{"formula": "Ca-Pd-Au compound Ca2PdAu", "sg": "P2_1/m, monoclinic", "case": "(010)-oriented surface, 6.7-Å-thick slab", "xc": "r2SCAN", "work function [eV]": 3.17}
{"formula": "TiCoSi", "sg": "P-62m", "xc": "HSE06", "density of states within about 0.4 eV of the Fermi level [states/eV per atom]": 0.331}
{"formula": "Br1 Ca4 Cl1 H6", "sg": "C2/m, monoclinic", "xc": "PET-OMat-S (machine-learned potential)", "volume [Å³/atom]": 14.8}
{"formula": "Al4 As1 Ga1 Sb4", "sg": "R3m, rhombohedral", "case": "(11-20)-oriented surface, 6.4-Å-thick slab", "xc": "r²SCAN+D3(BJ)", "electron affinity [eV]": 4.84}